1. the reaction CH2NH2* → CH2NH* + H* on Al/Sc-terminated Al3Sc(111): rev-vdW-DF2 (remark: this method missed its lab check) E_TS − E_IS, with the adsorbed reactant as initial state 1.05 eV
2. fivefold-coordinated site on the α-AlF3 (01-12) surface, reaction Al(SCH3)* + 2 F* → Al vacancy + AlF2(SCH3)(g) at a top Al atom (originally bonded to 5 F), cell area 1.92 nm²: r2SCAN+rVV10 (remark: not checked against measurements) E_des of the etch product 5.68 eV
3. asymmetric 43.1° grain boundary (3 -15 5)/(13 -9 3) (Σ37) in fcc Ir: PBEsol + Landauer transport (remark: the same calculation in r2SCAN missed its lab check; a form of nearly equal energy has another resistance) resistance–area product (RA) 0.673 fΩ m², mean reflection coefficient for electrons arriving from the (3 -15 5) grain 58.2 %, mean reflection coefficient for electrons arriving from the (13 -9 3) grain 57.7 %, Landauer conductance per unit area 0.8620 ×10¹⁵ S/m²
4. regular Hf–O bond near the interface between amorphous InGa3Zn2O8 and amorphous HfO2 on top of it, 3.0 Å into the amorphous HfO2 from interface 1, total charge 0, reaction: Hf-O + H2O → Hf-OH + H-O: HSE06 (remark: one path at one site in one model; an end point may not be fully relaxed; may include a change elsewhere in the stack; the path dips below its start; the reactants have a lower arrangement; the products have a lower arrangement; not checked against measurements) ΔE_rxn 0.31 eV
5. Zn/Sn co-substituted wurtzite AlN with cation-site fractions of 8.33% Zn and 8.33% Sn, zero stress, one Al40Zn4Sn4N48 special quasirandom structure (SQS), single-domain: r2SCAN+rVV10 (remark: this method missed its lab check) piezo coefficient d33 5.9 pm/V, piezo coefficient d31 -2.5 pm/V, piezo coefficient d15 -3.4 pm/V, d33,f (clamped film, along c) 4.42 pm/V
6. bare Mo(110), ordered monolayer of the phosphonic acid C18H39O3P (R-PO(OH)2 → RPO3* + H2, R = octadecyl): r2SCAN+rVV10 on rev-vdW-DF2 geometries (remark: this kind of calculation missed its lab check) grafting density σ with minimum energy per molecule (σ = 3.58, 4.09 or 4.77) 3.58 molecules/nm²
7. α-cristobalite SiO2(101) with 4.9 Q³ silanols/nm², N atom (in C10H29N4Ta; bonded to C and Ta) of reacted Ta(NtBu)(NMe2)3 (turned into C10H29N4Ta (with H2 from the slab, on O)), 0.61 nm⁻² coverage: r2SCAN+rVV10 (remark: other products may be lower) bond distance R(N–C) 1.45 Å, bond distance R(N–Ta) 1.76 Å, vertical distance above the highest heavy atom of the adsorbate-free surface 2.9 Å
8. elementary step CH3C(CH)C(CH2)CH3* + * → CH3C(C)C(CH2)CH3* + H* on Ru(0001): RPBE//rev-vdW-DF2 E_TS − E_IS, with the adsorbed reactant as initial state 0.25 eV
9. amorphous Ta2O5 with 4.7 OH per nm², reaction Ru(tmm)(CO)3 → Ru(tmm)(CO)2* + CO (Ru(tmm)(CO)3 = tricarbonyl(trimethylenemethane)ruthenium) at a full inhibitor layer of bis(dimethylamino)dimethylsilane (bound by SiMe2(NMe2)2 + H* → SiC4H12N* + C2H7N; 3.1 per nm²), less one molecule per cell,, 1.27 nm² cell, gas at 10 Pa: transition-state theory on rev-vdW-DF2//r2SCAN+rVV10 (remark: not checked against measurements; one patch of a glass that a learned potential made; other bonds change too; the slab has a lower form; with estimated vibrations) log10 of the forward rate constant from the adsorbed state (s⁻¹) at 250 °C -4.9
10. a-In–Ga–Zn–O with cation ratio In:Ga:Zn = 2:1:1, O atom (bonded to 4 In; 3.52 Å from the defect) at an O vacancy holding one H (charge +1; as H on metal; the missing O was bonded to 3 In and 1 Ga; nearest metals In at 2.0 Å, Ga at 2.0 Å, In at 2.7 Å, In at 3.3 Å and Ga at 3.6 Å): LAK on r2SCAN geometries (remark: such values missed their lab check; a learned potential made the glass) NQCC C_Q for ¹⁷O -1.32 MHz
11. complexation equilibrium [Ni(H2O)6]²⁺ + C2H2N3⁻ ⇌ [Ni(C2H2N3)(H2O)5]⁺ + H2O in water, ligand, in any protonation state: 1,2,4-triazole: ωB97M-V/SMD//B3LYP-D4 with 12 explicit outer waters (remark: this method missed its lab check; the method's mean absolute error on like measurements is 1.8 log units) log stability constant (log₁₀ K) at 25 °C 8.5, ΔG° of reaction at 25 °C -48.8 kJ mol⁻¹
12. wurtzite AlN (P63mc), aluminum antisite on the nitrogen site (AlN), charge -1, spin 1/2, about Cs symmetry, nucleus: Al with 3 N at 1.87 to 1.91 Å and 1 Al at 2.27 Å, 2.27 Å from the atom with the most spin, mean of 2 alike: r2SCAN on HSE06 geometries aluminum-27 nuclear quadrupole coupling eQV_zz/h 2.68 MHz, Voronoi atomic spin population ρ 0.158 electrons
13. Mn–Xe pair (neutral atoms, isolated), lowest electronic state found, relative to the separated-atom limit: scalar-relativistic CCSD(T) (remark: not checked against measurements) pair interaction energy at an interatomic distance of 1 Å 174.0 eV, pair interaction energy at an interatomic distance of 1.1 Å 113.9 eV, pair interaction energy at an interatomic distance of 1.2 Å 77.39 eV, pair interaction energy at an interatomic distance of 1.3 Å 52.67 eV, pair interaction energy at an interatomic distance of 1.4 Å 36.20 eV, pair interaction energy at an interatomic distance of 1.5 Å 25.21 eV
14. hydroxylated monoclinic HfO2 (-111) slab, 2.3 terminal OH and 2.3 bridging OH per nm², 0.8 OH per nm² replaced by Br, cell area 1.31 nm²: r2SCAN+rVV10 initial mean Bader charge of surface Hf later bonded to 1 added Br 2.72 e, Q_Bader (mean, after modification) of surface Hf bonded to 1 added Br 2.67 e, pre-modification average Hf–O back-bond distance (bonds that remain unbroken) at surface Hf sites that bind 1 added Br 2.174 Å, avg. Hf-O back bond length, modified surface, intact bonds, surface Hf with 1 added Br 2.142 Å
15. B2 RuAl, r2SCAN-optimized geometry: PBEsol + Boltzmann transport with a constant mean free path (remark: the same calculation in r2SCAN missed its lab check) apparent carrier conc. n_Hall at 295 K (from magnitude of avg. R_H) 4.50 ×10²² cm⁻³, Hall mobility per nm of mean free path at 295 K 2.49 cm² V⁻¹ s⁻¹
16. clean Si(001)-(2×1) apart from the reaction site, reaction GaCl2* → GaCl* + Cl* (decomposition of an adsorbed fragment; the group's Cl moves to a surface Si atom that is three or more bonds from its site, and its Ga atom bonds to a surface Si atom that is two bonds from its site) at the two atoms of one dimer (Si-GaCl2 and Si-Cl), surface supercell of 2.36 nm²: r2SCAN+rVV10 (remark: not checked against measurements; a state with two lone dangling bonds may have a lower, spin-polarized form; the reference surface isn't in its lowest form) ΔE_rxn -0.83 eV
17. B11 TiCu: PBEsol lattice parameter a 3.077 Å, c-axis length 5.839 Å [experiment: a = 3.12, c = 5.92 Å (B11)]
18. gas-phase dissociation Sc(OMe)3 → Sc(OMe)2 + OCH3: ωB97M-V//ωB97X-D3(BJ) (remark: not checked against measurements) BDE at 0 K 4.84 eV
19. InGaZnO4 in the amorphous state, Ga atom (bonded to 4 O; 3.20 Å from the defect) at an O vacancy holding one H (charge +1; as H on metal; the missing O was bonded to 1 Ga and 2 Zn; nearest metals Ga at 1.7 Å, Zn at 2.2 Å, Zn at 2.3 Å, Ga at 3.2 Å and Ga at 3.4 Å): LAK on r2SCAN geometries (remark: such values missed their lab check; a learned potential made the glass) NQCC C_Q for Ga-71 -27.2 MHz
20. W5Si3 (I4/mcm), interstitial chlorine atom (Cl_i): RPBE + defect scattering theory (remark: not checked against measurements; a host atom left its site as it relaxed; spin-orbit coupling would change it) orientationally averaged specific residual resistivity (dilute limit) 71.4 μΩ cm per at.%
21. bixbyite In2O3 (Ia-3), indium vacancy (VIn), In site type: 6 × O at mean 2.18 Å, spin polarization 1 μB at q = -2 and 0 μB at q = -3, metastable minimum used for q = -2: HSE06 (remark: one charge is never the lowest (negative U)) charge-state transition level (-2/-3) referenced to the VBM 1.74 eV, charge-state transition level (-2/-3) under the CBM 0.86 eV
22. Na_Mo in free-standing monolayer 2H-MoS2: rev-vdW-DF2 (remark: not checked against measurements) E_f(q=0), references bcc Na and bcc Mo 5.55 eV
23. Au at an Ti site in a-TiSi, unweighted average over sites: RPBE on r2SCAN geometries (remark: not checked against measurements; a learned potential made the glass; some hops differ from the host atom's; only 1 site gave a value; sites were chosen for an easy hop of the host's atom) attractive interaction energy with a neighbouring Ti vacancy (negative if repulsive) 0.51 eV, relative activation energy for vacancy hopping vs Ti (barrier difference less binding) -0.80 eV
24. amorphous Si3N4 with 4.3×10¹⁴ cm⁻² NH2 and 4.3×10¹⁴ cm⁻² NH, tricarbonyl(1,3-cyclohexadiene)ruthenium adsorbed on a full inhibitor layer of acetylacetone (enol) (bound by Hacac + NH2* → C5H7O2* + NH3; 3.4 per nm²), 1.16 nm² supercell, gas pressure 10 Pa: transition-state theory on rev-vdW-DF2//r2SCAN+rVV10 (remark: not checked against measurements; one patch of a glass that a learned potential made; the slab has a lower form; with estimated vibrations) log10(equilibrium coverage) of the molecularly adsorbed species at 250 °C, as a fraction of sites and with reactions neglected -9.7